Task: estimate the HSE06 result for YTm3O6 (No. 73).
Answer: calculated density 8.08 g/cc and energy above the convex hull of competing phases 2 meV atom⁻¹

Task: estimate the r2SCAN+rVV10 result for NaAlGe2Si (P3m1).
Answer: calculated density 3.50 g/cc, crystal binding energy relative to isolated atoms 3.57 eV/atom and electronic density of states at the Fermi level N(E_F) 0.22 per eV per atom

Task: estimate the r²SCAN result for K3BaSi8 (P6/mmm).
Answer: calculated density 2.66 g/cc, energy above the convex hull of competing phases 119 meV atom⁻¹, crystal binding energy relative to isolated atoms 3.56 eV/atom and electronic density of states at the Fermi level N(E_F) 0.44 per eV per atom

Q: What does r2SCAN+rVV10 give for InLaS2 (No. 166)?
A: The calculated density is 4.62 g/cc, the energy above the convex hull of competing phases is 144 meV atom⁻¹ and the crystal binding energy relative to isolated atoms is 4.86 eV/atom.